Computed values

## Hf2Pt2S3Se5 (space group Cm)
rVV10 results
B_0: 41 GPa

## cubic ULa3As4 (space group Pm-3m)
SevenNet-0 (machine-learned potential) results
B_0: 64 GPa